First-principles data

| compound | case | theory | remark | hole conductivity effective mass (directional harmonic mean) [m0] |
|---|---|---|---|---|
| β-H2CdO2 | 2D sheet, 3-layer | r2SCAN+D3(BJ) | doubtful | 1.086 |